## N_O defect near the interface between amorphous Al2O3 and the amorphous InGaZnO4 beneath it, d = 2.7 Å from interface 2 into a-InGaZnO4, first shell 1 Ga / 2 In / 1 Zn
TASK results
remark: one site in one model; shallow levels aren't counted; the defect moves or rebonds away from this site; includes a wider rearrangement of the stack; a more oxidized form may be more stable
equilibrium charge state for EF = E_VBM of a-InGaZnO4: 5 e
charge state of lowest formation energy at the conduction band minimum of amorphous InGaZnO4: -1 e

## O-vacancy defect with NH added, near the a-SiO2/a-InGaZnO4 heterointerface, a-SiO2 side of interface 1, d = 0.3 Å
HISS results
remark: one site in one model; shallow levels aren't counted; the passivant doesn't stay bonded at the defect; includes a wider rearrangement of the stack; a more oxidized form may be more stable
equilibrium charge state for EF = E_VBM of a-InGaZnO4: 6 e
charge state of lowest formation energy at the conduction band minimum of amorphous InGaZnO4: 0.00 e